Computed values

We ran hybrid DFT (HSE06) on the (11-20) surface plane of MgZn3S3Se [P3m1] (5.8 Å slab) and found that its mean nearest-neighbour (NN) spacing is 2.318 angstrom, its slab thickness between the outermost nuclei is 4.370 angstrom and its shortest interatomic distance is 2.250 angstrom.

When the (100) surface plane of YNi2Zn4 [I4/mmm] (9.5 Å slab) is calculated with DFT (r2SCAN), the mean nearest-neighbour (NN) spacing is 2.486 angstrom, the slab thickness between the outermost nuclei is 8.798 angstrom and the shortest interatomic distance is 2.383 angstrom.

We ran hybrid DFT (HSE06) on the (100) surface plane of Pb2SeTe [Pmmn] (8.8 Å slab) and found that its mean nearest-neighbour (NN) spacing is 2.904 angstrom, its slab thickness between the outermost nuclei is 6.985 angstrom and its shortest interatomic distance is 2.841 angstrom.

When the (110) surface plane of Mg3Sc4Al [P4/mmm] (7.4 Å slab) is calculated with DFT (r2SCAN), the mean nearest-neighbour (NN) spacing is 3.002 angstrom, the slab thickness between the outermost nuclei is 5.095 angstrom and the shortest interatomic distance is 2.877 angstrom.

We ran DFT-PBEsol on a film with its surfaces parallel to the (110) planes of VPd2Cu (~8 Å thick, outermost Cu replaced by Li) and found that its mean nearest-neighbour (NN) spacing is 2.486 angstrom, its distance between the outermost atomic planes is 6.425 angstrom and its nearest-neighbour separation between a substitutional atom and the host film is 2.653 angstrom.

We ran DFT (r2SCAN) on the (11-20) surface plane of Pd3Ge4 [R-3m] (9.8 Å slab) and found that its mean nearest-neighbour (NN) spacing is 2.483 angstrom, its slab thickness between the outermost nuclei is 8.121 angstrom and its shortest interatomic distance is 2.427 angstrom.

We ran hybrid DFT (HSE06) on the (001) surface plane of Rb2CdCl2Br2 [I4/mmm] (8.4 Å slab) and found that its mean nearest-neighbour (NN) spacing is 2.906 angstrom, its slab thickness between the outermost nuclei is 5.446 angstrom and its shortest interatomic distance is 2.648 angstrom.

When the (11-20) surface of Sc2SnN [R-3m] (8.2 Å film) is calculated with DFT (r2SCAN), the mean nearest-neighbour (NN) spacing is 2.358 angstrom, the slab thickness between the outermost nuclei is 6.904 angstrom and the shortest interatomic distance is 2.068 angstrom.

When the (100) surface plane of BeZnS2 [Pna21] (12.4 Å slab) is calculated with hybrid DFT (HSE06), the mean nearest-neighbour (NN) spacing is 2.122 angstrom, the slab thickness between the outermost nuclei is 10.81 angstrom and the shortest interatomic distance is 1.964 angstrom.

We ran DFT-PBEsol on a film with its surfaces parallel to the (100) planes of ScHfSn (~8 Å thick ({110} of the parent tetragonal lattice), outermost Sc replaced by Ti) and found that its mean nearest-neighbour (NN) spacing is 2.880 angstrom, its distance between the outermost atomic planes is 6.429 angstrom and its nearest-neighbour separation between a substitutional atom and the host film is 2.753 angstrom.

We ran DFT (r2SCAN) on the (001) surface plane of W2Cr [Cmcm] (6.5 Å slab) and found that its mean nearest-neighbour (NN) spacing is 2.591 angstrom, its slab thickness between the outermost nuclei is 4.332 angstrom and its shortest interatomic distance is 2.538 angstrom.

We ran DFT-PBEsol on the (001) surface plane of VPd2NiGe2 [P-4m2] (6.6 Å slab) and found that its mean nearest-neighbour (NN) spacing is 2.534 angstrom, its slab thickness between the outermost nuclei is 4.154 angstrom and its shortest interatomic distance is 2.526 angstrom.

When a film with its surfaces parallel to the (11-20) planes of TiAuAl (~9 Å thick, outermost Al replaced by Ga) is calculated with DFT-PBEsol, the mean nearest-neighbour (NN) spacing is 2.650 angstrom, the distance between the outermost atomic planes is 6.978 angstrom and the nearest-neighbour separation between a substitutional atom and the host film is 2.685 angstrom.

When the (10-10) surface plane of CsNiI3 [P63/mmc] (13.7 Å slab) is calculated with hybrid DFT (HSE06) (remark: not the ground state), the mean nearest-neighbour (NN) spacing is 3.011 angstrom, the slab thickness between the outermost nuclei is 11.46 angstrom and the shortest interatomic distance is 2.740 angstrom.

When the (100) surface of V5Ge [Cmmm] (4.1 Å film) is calculated with DFT (r2SCAN), the mean nearest-neighbour (NN) spacing is 2.439 angstrom, the slab thickness between the outermost nuclei is 2.317 angstrom and the shortest interatomic distance is 2.380 angstrom.

When the (11-20) surface plane of Hf6SnC [R-3] (12.7 Å slab) is calculated with DFT (r2SCAN), the mean nearest-neighbour (NN) spacing is 2.316 angstrom, the slab thickness between the outermost nuclei is 11.69 angstrom and the shortest interatomic distance is 2.100 angstrom.